Formula  Space group  Theory  Magnetization M [Bohr magnetons per atom]
VO2  C2/m  r²SCAN  0.3